Simulation summary

Q: What does PET-OMat-S (machine-learned potential) give for Mg2HgZnSeTe3 (space group P1, No. 1)?
A: The atomic volume is 32.0 Å³/atom.

Task: estimate the PET-MAD-S 1.6 (machine-learned potential) result for CaAlBr6 (space group Fm-3m, No. 225).
Answer: atomic volume 38.4 Å³/atom